Calculated properties

triclinic SiH$_3$F$_2$NOS (P$\bar{1}$, No. 2), at a pressure of 0.5 GPa | vdW-DF3-opt1 | theoretical direct gap E$_g$,dir: 5.642 eV
ScTlTe3 (Cmc21) | r²SCAN+D3(BJ) | theoretical band gap: 0.0 eV
rhombohedral Hg$_3$BeSTe$_3$ (R3m, No. 160) | PBEsol | atomic volume: 29 Å3/atom
monoclinic Ir$_2$Ga$_5$ (C2/c, No. 15), [010] axis strained uniaxially by -2% | HSE03 | electronic density of states near the Fermi level (within about 0.4 eV): 0.146 states/eV per atom | strain energy: 4.005 meV/atom | uniaxial stress (tension positive): -3.965 GPa